DFT results

RPBE ΔSCF on r2SCAN+rVV10 geometries predicts that a surface Ir atom (bonded to 9 Ir, and to N of the adsorbate; 0.1 Å above the adsorbate-free surface's top heavy atom) beside intact adsorbed MeNH2 on bare Ir(111) (coverage 0.98 per nm²) (remark: its lab check passed, but had no case like this) has a core-level Ir 4f7/2 binding energy (from the Fermi level, calibrated to one measured line) of 60.72 eV and a core-level Ir 4f7/2 binding-energy shift (relative to the substrate's own line) of -0.09 eV.